r²SCAN run on arsenopyrite-type OsAsS finished: nearest-neighbour Os–S distance = 2.32 Å, nearest-neighbour As–S distance = 2.41 Å
r²SCAN run on Ti5FeSb2 (space group I4/mcm) finished: minimum Fe–Fe interatomic distance = 2.55 Å, minimum Ti–Ti interatomic distance = 2.55 Å, nearest-neighbour Ti–Fe distance = 2.62 Å, nearest-neighbour Ti–Sb distance = 2.73 Å
r2SCAN+U run on orthorhombic Y3MnO7 (space group C2221) finished: nearest-neighbour Mn–O distance = 1.89 Å, nearest-neighbour Y–O distance = 2.19 Å
r²SCAN run on Sc8GeP3Se4 (space group R-3m) finished: nearest-neighbour Sc–P distance = 2.63 Å, nearest-neighbour Sc–Ge distance = 2.65 Å, nearest-neighbour Sc–Se distance = 2.77 Å
r²SCAN run on trigonal Hf3TiC2Se2 (space group P3m1) finished: nearest-neighbour Ti–C distance = 2.23 Å, nearest-neighbour Hf–C distance = 2.28 Å, nearest-neighbour Ti–Se distance = 2.67 Å, nearest-neighbour Hf–Se distance = 2.75 Å
r2SCAN+rVV10 run on triclinic C14H10O2 (space group P-1) finished: nearest-neighbour C–H distance = 1.08 Å, nearest-neighbour C–O distance = 1.23 Å, minimum C–C interatomic distance = 1.38 Å
r²SCAN run on hexagonal La3Rh2IrSn3 (space group P-62m) finished: nearest-neighbour Ir–Sn distance = 2.81 Å, nearest-neighbour Rh–Sn distance = 2.90 Å, nearest-neighbour La–Rh distance = 3.10 Å
r²SCAN run on orthorhombic Pt2Sb (space group Aea2) finished: nearest-neighbour Pt–Sb distance = 2.59 Å
r2SCAN+rVV10 run on Sn5Sb4As (space group I4/mmm) finished: nearest-neighbour Sn–As distance = 2.84 Å, nearest-neighbour Sn–Sb distance = 3.00 Å
r²SCAN run on cubic Ba2HfTiO6 (space group Fm-3m) finished: nearest-neighbour Ti–O distance = 1.99 Å, nearest-neighbour Hf–O distance = 2.09 Å, nearest-neighbour Ba–O distance = 2.89 Å
r²SCAN run on rhombohedral Pd4Pt (space group R-3m) finished: minimum Pd–Pd interatomic distance = 2.76 Å, minimum Pt–Pt interatomic distance = 2.76 Å
r²SCAN run on tetragonal Rb2Na4Be2O5 (space group P42/mnm) finished: nearest-neighbour Be–O distance = 1.56 Å, nearest-neighbour Na–O distance = 2.23 Å, nearest-neighbour Rb–O distance = 2.72 Å
r2SCAN+rVV10 run on triclinic C12H8P8 (space group P-1) finished: nearest-neighbour C–H distance = 1.08 Å, minimum C–C interatomic distance = 1.39 Å, nearest-neighbour C–P distance = 1.82 Å, minimum P–P interatomic distance = 2.22 Å
r2SCAN+rVV10 run on tetragonal Ba2SrMgO (space group P4/mmm) finished: nearest-neighbour Sr–O distance = 2.56 Å, nearest-neighbour Ba–O distance = 2.83 Å, nearest-neighbour Ba–Mg distance = 3.81 Å
r²SCAN run on orthorhombic TiV5Cr6 (space group Immm) finished: nearest-neighbour V–Cr distance = 2.55 Å, nearest-neighbour Ti–Cr distance = 2.61 Å
r²SCAN run on monoclinic Co2Ni5Pt2 (space group C2/m) finished: nearest-neighbour Co–Ni distance = 2.43 Å, minimum Ni–Ni interatomic distance = 2.50 Å, nearest-neighbour Ni–Pt distance = 2.52 Å
r²SCAN run on monoclinic Sc6GaS5 (space group C2/m) finished: nearest-neighbour Sc–Ga distance = 2.62 Å, nearest-neighbour Sc–S distance = 2.63 Å
r2SCAN+rVV10 run on hexagonal Ba4RhCu2Zn (space group P-6m2) finished: nearest-neighbour Cu–Zn distance = 2.54 Å, nearest-neighbour Rh–Cu distance = 2.54 Å, nearest-neighbour Ba–Cu distance = 3.25 Å
r²SCAN run on monoclinic ScHf5 (space group Cm) finished: minimum Hf–Hf interatomic distance = 3.11 Å, nearest-neighbour Sc–Hf distance = 3.11 Å
r2SCAN+rVV10 run on monoclinic Y4SbAsSe2 (space group P2/m) finished: nearest-neighbour Y–As distance = 2.88 Å, nearest-neighbour Y–Se distance = 2.89 Å, nearest-neighbour Y–Sb distance = 2.98 Å
r²SCAN run on tetragonal Ca2Ag3InGe4 (space group P-4m2) finished: nearest-neighbour Ag–Ge distance = 2.51 Å, nearest-neighbour In–Ge distance = 2.74 Å, nearest-neighbour Ca–Ag distance = 3.26 Å
r2SCAN+rVV10 run on monoclinic CsAcGeS4 (space group P21/m) finished: nearest-neighbour Ge–S distance = 2.18 Å, nearest-neighbour Ac–S distance = 3.00 Å, nearest-neighbour Cs–S distance = 3.56 Å
r²SCAN run on hexagonal Ta4GaC2As (space group P-6m2) finished: nearest-neighbour Ta–C distance = 2.19 Å, nearest-neighbour Ta–As distance = 2.64 Å, nearest-neighbour Ta–Ga distance = 2.79 Å
r²SCAN run on trigonal BiHfTaO6 (space group P-31c) finished: nearest-neighbour Ta–O distance = 1.99 Å, nearest-neighbour Hf–O distance = 2.08 Å, nearest-neighbour Bi–O distance = 2.39 Å
r²SCAN run on Mg2Cu3Zn (space group R-3m) finished: nearest-neighbour Cu–Zn distance = 2.46 Å, nearest-neighbour Mg–Cu distance = 2.89 Å
r²SCAN run on triclinic Ti4TaNb (space group P-1) finished: nearest-neighbour Ti–Nb distance = 2.67 Å, minimum Ti–Ti interatomic distance = 2.72 Å, nearest-neighbour Ta–Nb distance = 2.74 Å, nearest-neighbour Ti–Ta distance = 2.79 Å
r2SCAN+U run on triclinic Yb2CuPo2O6(SO4)2 (space group P-1) finished: nearest-neighbour S–O distance = 1.47 Å, nearest-neighbour Cu–O distance = 1.95 Å, nearest-neighbour Po–O distance = 1.99 Å, nearest-neighbour Yb–O distance = 2.19 Å
r²SCAN run on rhombohedral NiZr3S6 (space group R-3) finished: nearest-neighbour Ni–S distance = 2.45 Å, nearest-neighbour Zr–S distance = 2.55 Å
r²SCAN run on tetragonal TiVMoCo (space group P4mm) finished: nearest-neighbour V–Mo distance = 2.59 Å, nearest-neighbour V–Co distance = 2.60 Å, nearest-neighbour Ti–Co distance = 2.61 Å
r²SCAN run on rhombohedral Tl6SeO12 (space group R-3) finished: nearest-neighbour Se–O distance = 1.83 Å, nearest-neighbour Tl–O distance = 2.11 Å
r²SCAN run on tetragonal Pd4Cu4Au (space group I4/mmm) finished: minimum Cu–Cu interatomic distance = 2.52 Å, minimum Pd–Pd interatomic distance = 2.63 Å, nearest-neighbour Pd–Au distance = 2.74 Å
r2SCAN+rVV10 run on monoclinic Rb2Cd3Cl8 (space group C2/m) finished: nearest-neighbour Cd–Cl distance = 2.60 Å, nearest-neighbour Rb–Cl distance = 3.18 Å